Formula & Space group & Case & Functional & Remark & Result & measured \\
\hline
Al$_2$BAs$_3$ & #44 & neutral boron monovacancy, supercell of 30 atoms & HSE06 & - & calculated maximum bandgap in the neighbourhood of the Fermi energy 1.276 eV; calculated HOMO-LUMO gap 0.000 eV & - \\
elpasolite Cs$_2$NaUCl$_6$ & - & selenium replacing chlorine, 16.7% Se substitution & mBEEF & doubtful: the run may have ended in a false, metastable or unconverged electronic or spin state & calculated maximum bandgap in the neighbourhood of the Fermi energy 0.794 eV; calculated HOMO-LUMO gap 0.000 eV & - \\
VSe & Cmcm & Fe substituting for V, 1 in 16 & HISS & - & calculated maximum bandgap in the neighbourhood of the Fermi energy 3.391 eV; calculated HOMO-LUMO gap 3.391 eV; total spin moment per cell 1 μB; maximum site-projected spin moment 3.664 μB & - \\
SrB$_2$PtO$_6$ & #148 & gallium replacing boron, 1-in-8 replacement & HSE06 & - & calculated maximum bandgap in the neighbourhood of the Fermi energy 3.796 eV; calculated HOMO-LUMO gap 3.796 eV & - \\
SrGa$_2$B$_2$O$_7$ & #155 & germanium replacing gallium, 12.5% Ge substitution & HSE06 & - & calculated maximum bandgap in the neighbourhood of the Fermi energy 3.871 eV; calculated HOMO-LUMO gap 1.159 eV; total spin moment per cell 1 μB; maximum site-projected spin moment 0.284 μB & - \\
Ca$_3$ZnO$_4$ & #65 & neutral oxygen monovacancy (next to 5 Ca and 1 Zn), supercell of 32 atoms & PBEsol & - & calculated maximum bandgap in the neighbourhood of the Fermi energy 1.595 eV; calculated HOMO-LUMO gap 1.595 eV & - \\
beta-NaFeO2-type magnesium silicon nitride & - & chlorine replacing nitrogen (site 2 of 2), 1-in-16 replacement & HSE06 & - & calculated maximum bandgap in the neighbourhood of the Fermi energy 2.906 eV; calculated HOMO-LUMO gap 2.042 eV & undoped MgSiN2 (Pna21): band gap 5.6 eV (X-ray emission and absorption) \\
RbKAlF$_5$ & #47 & - & GAM & - & calculated maximum bandgap in the neighbourhood of the Fermi energy 6.317 eV; calculated HOMO-LUMO gap 6.317 eV & - \\